r²SCAN gives an O atom (bonded to 3 Ga; 2.83 Å from the defect) at an O vacancy (charge 0; the missing O was bonded to 3 Ga; nearest metals Ga at 1.4 Å, Ga at 1.7 Å, Ga at 2.5 Å, Ga at 3.3 Å and Ga at 3.4 Å) in Ga2O3 (amorphous) (remark: not checked against measurements; a learned potential made the glass; with the core hole its sign may differ) an initial-state O 1s binding energy relative to the average for oxygen in the defect-free film of 0.69 eV and an initial-state O 1s core-level binding energy shift relative to the same atom in the defect-free structure of 0.18 eV.
r²SCAN gives an O atom (bonded to 4 In; 3.65 Å from the defect) at interstitial H (charge +1; as a hydroxyl; nearest metals Zn at 2.4 Å, In at 2.6 Å, Zn at 2.8 Å, In at 2.9 Å and In at 2.9 Å) in amorphous In-Zn-O with In:Zn = 2:1 (remark: not checked against measurements; a learned potential made the glass; without the cell's charged background, about 0.2 eV higher per unit of positive charge; with the core hole its sign may differ) an initial-state O 1s binding energy relative to the average for oxygen in the defect-free film of -0.43 eV and an initial-state O 1s core-level binding energy shift relative to the same atom in the defect-free structure of 0.09 eV.
r²SCAN predicts that an O atom (bonded to 3 Ga; 2.57 Å from the defect) at an O vacancy holding two H (charge 0; as two H on metals; the missing O was bonded to 3 Ga; nearest metals Ga at 2.0 Å, Ga at 2.1 Å, Ga at 2.5 Å, Ga at 3.4 Å and In at 3.5 Å) in amorphous In-Ga-O with In:Ga = 1:5 (remark: not checked against measurements; a learned potential made the glass; with the core hole its sign may differ) has an initial-state O 1s binding energy relative to the average for oxygen in the defect-free film of 0.39 eV and an initial-state O 1s core-level binding energy shift relative to the same atom in the defect-free structure of -0.39 eV.
r²SCAN gives an O atom (bonded to 3 In and 1 Zn; 3.37 Å from the defect) at interstitial H (charge -1; as a hydroxyl; nearest metals Ga at 2.4 Å, In at 2.8 Å, Zn at 2.9 Å, Zn at 3.0 Å and Ga at 3.6 Å) in amorphous mixed oxide of indium, gallium and zinc in the atomic proportions 3:2:1 (remark: not checked against measurements; a learned potential made the glass; it may ionize in a larger cell; metals trap two of the electrons, and in HSE06 such forms are almost never as stable as charge +1; includes a lasting rearrangement of the glass; without the cell's charged background, about 0.2 eV higher per unit of positive charge; with the core hole its sign may differ) an initial-state O 1s binding energy relative to the average for oxygen in the defect-free film of -0.08 eV and an initial-state O 1s core-level binding energy shift relative to the same atom in the defect-free structure of 0.11 eV.
r²SCAN predicts that an O atom (bonded to 3 Ga and 1 Zn; 3.95 Å from the defect) at an O vacancy with one H 2.9 Å away (charge -1; as H on metal; the missing O was bonded to 3 Ga; the metals nearest to the vacant site are Ga at 1.6 Å, Ga at 1.6 Å, Ga at 2.1 Å, Ga at 3.4 Å and Ga at 3.4 Å) in amorphous Ga-Zn-O with Ga:Zn = 5:1 (remark: not checked against measurements; a learned potential made the glass; metals trap two of the electrons; without the cell's charged background, about 0.2 eV higher per unit of positive charge; with the core hole its sign may differ) has an initial-state O 1s binding energy relative to the average for oxygen in the defect-free film of -0.11 eV and an initial-state O 1s core-level binding energy shift relative to the same atom in the defect-free structure of -0.05 eV.
r²SCAN gives an O atom (bonded to 2 Ga and 2 Zn; 3.34 Å from the defect) at an O vacancy holding one H (charge +1; as H on metal; the missing O was bonded to 2 Ga and 1 Zn; nearest metals Zn at 1.9 Å, Ga at 2.0 Å, Ga at 3.1 Å, Zn at 3.3 Å and Zn at 3.5 Å) in amorphous Ga-Zn-O with Ga:Zn = 1:1 (remark: not checked against measurements; a learned potential made the glass; without the cell's charged background, about 0.2 eV higher per unit of positive charge; with the core hole its sign may differ) an initial-state O 1s binding energy relative to the average for oxygen in the defect-free film of 0.86 eV and an initial-state O 1s core-level binding energy shift relative to the same atom in the defect-free structure of 0.25 eV.
r²SCAN predicts that an O atom (bonded to 3 In; 3.98 Å from the defect) at an O vacancy (charge 0; the missing O was bonded to 2 In and 2 Zn; nearest metals Zn at 1.5 Å, In at 1.9 Å, In at 2.3 Å, Zn at 2.3 Å and Zn at 3.5 Å) in amorphous mixed oxide of indium, gallium and zinc in the atomic proportions 3:1:1 (remark: not checked against measurements; a learned potential made the glass; it may ionize in a larger cell; with the core hole its sign may differ) has an initial-state O 1s binding energy relative to the average for oxygen in the defect-free film of -0.14 eV and an initial-state O 1s core-level binding energy shift relative to the same atom in the defect-free structure of 0.05 eV.
r²SCAN predicts that an O atom (bonded to 3 In; 2.69 Å from the defect) at interstitial H (charge +1; as a hydroxyl; nearest metals In at 2.4 Å, In at 2.6 Å, In at 2.7 Å, In at 2.8 Å and In at 3.1 Å) in amorphous mixed oxide of indium, gallium and zinc in the atomic proportions 10:1:1 (remark: not checked against measurements; a learned potential made the glass; without the cell's charged background, about 0.2 eV higher per unit of positive charge; with the core hole its sign may differ) has an initial-state O 1s binding energy relative to the average for oxygen in the defect-free film of -0.21 eV and an initial-state O 1s core-level binding energy shift relative to the same atom in the defect-free structure of 0.07 eV.
r²SCAN gives an O atom (bonded to 1 In, 2 Ga and 1 Zn; 2.73 Å from the defect) at an O vacancy (charge 0; the missing O was bonded to 1 In, 1 Ga and 1 Zn; nearest metals In at 2.3 Å, Zn at 2.3 Å, Ga at 2.6 Å, Ga at 2.6 Å and Zn at 3.2 Å) in amorphous mixed oxide of indium, gallium and zinc in the atomic proportions 1:4:1 (remark: not checked against measurements; a learned potential made the glass; it may ionize in a larger cell; includes a lasting rearrangement of the glass; with the core hole its sign may differ) an initial-state O 1s binding energy relative to the average for oxygen in the defect-free film of -0.18 eV and an initial-state O 1s core-level binding energy shift relative to the same atom in the defect-free structure of -0.13 eV.
r²SCAN gives an O atom (bonded to 2 Ga and 1 Zn; 2.72 Å from the defect) at an O vacancy holding two H (charge 0; as two H on metals; the missing O was bonded to 2 Ga and 1 Zn; nearest metals Ga at 1.8 Å, Zn at 2.0 Å, Ga at 2.8 Å, Zn at 3.2 Å and Zn at 3.3 Å) in amorphous Ga-Zn oxide (Ga:Zn = 1:5) (remark: not checked against measurements; a learned potential made the glass; includes a lasting rearrangement of the glass; with the core hole its sign may differ) an initial-state O 1s binding energy relative to the average for oxygen in the defect-free film of 0.26 eV and an initial-state O 1s core-level binding energy shift relative to the same atom in the defect-free structure of 0.24 eV.
r²SCAN gives an O atom (bonded to 2 In and 1 Ga; 3.76 Å from the defect) at interstitial H (charge -1; as H on metal; nearest metals Ga at 1.8 Å, In at 2.1 Å, In at 2.4 Å, In at 3.3 Å and Ga at 3.5 Å) in amorphous In-Ga-O with In:Ga = 1:2 (remark: not checked against measurements; a learned potential made the glass; usually not the lowest form at this charge; includes a lasting rearrangement of the glass; without the cell's charged background, about 0.2 eV higher per unit of positive charge; with the core hole its sign may differ) an initial-state O 1s binding energy relative to the average for oxygen in the defect-free film of -0.42 eV and an initial-state O 1s core-level binding energy shift relative to the same atom in the defect-free structure of -0.38 eV.
r²SCAN gives an O atom (neighbours Zn at 1.89 Å (which has 4 O), In at 2.12 Å (6 O), In at 2.13 Å (6 O)) in amorphous mixed oxide of indium, gallium and zinc in the atomic proportions 1:1:2 (quenched sample no. 8, free of defects) (remark: not checked against measurements; a learned potential made the glass) an initial-state O 1s binding energy relative to the average for oxygen in the defect-free film of -0.94 eV.
r²SCAN predicts that an O atom (bonded to 2 Ga and 1 Zn; 3.91 Å from the defect) at interstitial H (charge +1; as a hydroxyl; nearest metals Zn at 2.5 Å, Ga at 2.6 Å, In at 2.6 Å, In at 2.7 Å and In at 2.7 Å) in amorphous mixed oxide of indium, gallium and zinc in the atomic proportions 2:3:1 (remark: not checked against measurements; a learned potential made the glass; without the cell's charged background, about 0.2 eV higher per unit of positive charge; with the core hole its sign may differ) has an initial-state O 1s binding energy relative to the average for oxygen in the defect-free film of -0.14 eV and an initial-state O 1s core-level binding energy shift relative to the same atom in the defect-free structure of 0.15 eV.
r²SCAN predicts that an O atom (bonded to 4 In; 3.32 Å from the defect) at two interstitial H from a split H2 (charge 0; as one H on metal and a hydroxyl; the metals nearest to either H are In at 1.7 Å, Zn at 2.5 Å, Ga at 2.6 Å, In at 2.6 Å and Ga at 3.0 Å) in amorphous mixed oxide of indium, gallium and zinc in the atomic proportions 2:1:1 (remark: not checked against measurements; a learned potential made the glass; the structure isn't a minimum in HSE06; with the core hole its sign may differ) has an initial-state O 1s binding energy relative to the average for oxygen in the defect-free film of -0.01 eV and an initial-state O 1s core-level binding energy shift relative to the same atom in the defect-free structure of -0.16 eV.
r²SCAN predicts that an O atom (bonded to 2 In and 1 Ga; 2.61 Å from the defect) at an O vacancy with one H 3.3 Å away (charge -1; as H on metal; the missing O was bonded to 1 In and 2 Ga; the metals nearest to the vacant site are In at 1.5 Å, Ga at 1.7 Å, Ga at 2.7 Å, Ga at 3.5 Å and In at 3.7 Å) in amorphous In-Ga-O with In:Ga = 1:1 (remark: not checked against measurements; a learned potential made the glass; metals trap two of the electrons, and in HSE06 such forms are almost never as stable as charge +1; without the cell's charged background, about 0.2 eV higher per unit of positive charge; with the core hole its sign may differ) has an initial-state O 1s binding energy relative to the average for oxygen in the defect-free film of 0.32 eV and an initial-state O 1s core-level binding energy shift relative to the same atom in the defect-free structure of 0.77 eV.
r²SCAN gives an O atom (bonded to 1 In and 4 Zn; 3.29 Å from the defect) at an O vacancy (charge +2; the missing O was bonded to 4 Zn; nearest metals Zn at 1.8 Å, Zn at 1.9 Å, Zn at 2.0 Å, Zn at 2.1 Å and Zn at 3.0 Å) in amorphous In-Zn-O with In:Zn = 1:3 (remark: not checked against measurements; a learned potential made the glass; without the cell's charged background, about 0.2 eV higher per unit of positive charge; with the core hole its sign may differ) an initial-state O 1s binding energy relative to the average for oxygen in the defect-free film of 0.01 eV and an initial-state O 1s core-level binding energy shift relative to the same atom in the defect-free structure of -0.06 eV.
r²SCAN gives an O atom (bonded to 1 In and 2 Zn; 3.62 Å from the defect) at an O vacancy with one H 2.1 Å away (charge -1; as H on metal; the missing O was bonded to 1 Ga and 2 Zn; the metals nearest to the vacant site are Ga at 1.5 Å, Zn at 1.6 Å, Zn at 1.9 Å, Ga at 3.3 Å and Zn at 3.4 Å) in amorphous mixed oxide of indium, gallium and zinc in the atomic proportions 1:1:4 (remark: not checked against measurements; a learned potential made the glass; it may ionize in a larger cell; metals trap two of the electrons, and in HSE06 such forms are almost never as stable as charge +1; without the cell's charged background, about 0.2 eV higher per unit of positive charge; with the core hole its sign may differ) an initial-state O 1s binding energy relative to the average for oxygen in the defect-free film of -0.64 eV and an initial-state O 1s core-level binding energy shift relative to the same atom in the defect-free structure of -0.02 eV.
r²SCAN predicts that an O atom (bonded to 3 In; 3.99 Å from the defect) at an O vacancy (charge +2; the missing O was bonded to 3 In and 1 Ga; nearest metals In at 2.2 Å, Ga at 2.2 Å, In at 2.3 Å, In at 2.5 Å and In at 3.3 Å) in amorphous In-Ga oxide (In:Ga = 3:1) (remark: not checked against measurements; a learned potential made the glass; the structure isn't a minimum in HSE06; without the cell's charged background, about 0.2 eV higher per unit of positive charge; with the core hole its sign may differ) has an initial-state O 1s binding energy relative to the average for oxygen in the defect-free film of -0.44 eV and an initial-state O 1s core-level binding energy shift relative to the same atom in the defect-free structure of -0.12 eV.
r²SCAN predicts that an O atom (bonded to 3 In and 1 Zn; 3.69 Å from the defect) at an O vacancy (charge 0; the missing O was bonded to 3 In; nearest metals In at 1.5 Å, In at 1.9 Å, In at 2.7 Å, In at 2.8 Å and Zn at 2.9 Å) in amorphous In-Zn oxide (In:Zn = 5:1) (remark: not checked against measurements; a learned potential made the glass; with the core hole its sign may differ) has an initial-state O 1s binding energy relative to the average for oxygen in the defect-free film of 0.52 eV and an initial-state O 1s core-level binding energy shift relative to the same atom in the defect-free structure of -0.07 eV.
r²SCAN gives an O atom (bonded to 2 In and 1 Ga; 2.74 Å from the defect) at an O vacancy holding one H (charge +1; as H on metal; the missing O was bonded to 2 In and 1 Ga; nearest metals In at 1.9 Å, In at 2.1 Å, Ga at 2.8 Å, Zn at 3.3 Å and Ga at 3.4 Å) in amorphous mixed oxide of indium, gallium and zinc in the atomic proportions 1:3:2 (remark: not checked against measurements; a learned potential made the glass; without the cell's charged background, about 0.2 eV higher per unit of positive charge; with the core hole its sign may differ) an initial-state O 1s binding energy relative to the average for oxygen in the defect-free film of -0.27 eV and an initial-state O 1s core-level binding energy shift relative to the same atom in the defect-free structure of 0.31 eV.
r²SCAN predicts that an O atom (bonded to 1 In, 1 Ga and 1 Zn; to 1 In, 2 Ga and 1 Zn without the defect; 3.02 Å from the defect) at interstitial H (charge +1; as a hydroxyl; nearest metals Zn at 2.4 Å, Zn at 2.4 Å, Zn at 2.5 Å, Ga at 2.6 Å and Zn at 2.6 Å) in amorphous In-Ga-Zn oxide (In:Ga:Zn = 1:3:6) (remark: not checked against measurements; a learned potential made the glass; without the cell's charged background, about 0.2 eV higher per unit of positive charge; with the core hole its sign may differ) has an initial-state O 1s binding energy relative to the average for oxygen in the defect-free film of -0.17 eV and an initial-state O 1s core-level binding energy shift relative to the same atom in the defect-free structure of -0.81 eV.
r²SCAN gives an O atom (bonded to 1 In and 2 Ga; 3.69 Å from the defect) at an O vacancy holding one H (charge +1; as H on metal; the missing O was bonded to 2 In and 1 Ga; nearest metals Ga at 1.9 Å, In at 2.3 Å, In at 2.6 Å, In at 3.2 Å and In at 3.4 Å) in amorphous In-Ga-O with In:Ga = 2:1 (remark: not checked against measurements; a learned potential made the glass; without the cell's charged background, about 0.2 eV higher per unit of positive charge; with the core hole its sign may differ) an initial-state O 1s binding energy relative to the average for oxygen in the defect-free film of -0.27 eV and an initial-state O 1s core-level binding energy shift relative to the same atom in the defect-free structure of 0.09 eV.
r²SCAN gives an O atom (bonded to 2 In and 2 Zn; 2.78 Å from the defect) at an O vacancy holding one H (charge +1; as H on metal; the missing O was bonded to 2 In and 1 Ga; nearest metals In at 2.1 Å, In at 2.3 Å, Ga at 2.7 Å, Zn at 3.0 Å and Ga at 3.2 Å) in amorphous mixed oxide of indium, gallium and zinc in the atomic proportions 2:1:3 (remark: not checked against measurements; a learned potential made the glass; includes a lasting rearrangement of the glass; without the cell's charged background, about 0.2 eV higher per unit of positive charge; with the core hole its sign may differ) an initial-state O 1s binding energy relative to the average for oxygen in the defect-free film of -0.01 eV and an initial-state O 1s core-level binding energy shift relative to the same atom in the defect-free structure of 0.14 eV.
r²SCAN predicts that an O atom (neighbours Zn at 2.03 Å (which has 3 O), In at 2.15 Å (6 O), In at 2.16 Å (6 O), In at 2.31 Å (6 O); 2.64 Å from the defect) at an O vacancy with one H 2.2 Å away (charge -1; as H on metal; the missing O was bonded to 2 Ga and 1 Zn; the metals nearest to the vacant site are Ga at 1.6 Å, Ga at 1.6 Å, Zn at 2.1 Å, Ga at 3.2 Å and Zn at 3.4 Å) in a-InGaZnO4 model prepared by cooling at 3 K/ps (remark: not checked against measurements; a learned potential made the glass; metals trap two of the electrons, and in HSE06 such forms are almost never as stable as charge +1; without the cell's charged background, about 0.2 eV higher per unit of positive charge; with the core hole its sign may differ) has an initial-state O 1s binding energy relative to the average for oxygen in the defect-free film of -0.42 eV and an initial-state O 1s core-level binding energy shift relative to the same atom in the defect-free structure of -0.58 eV.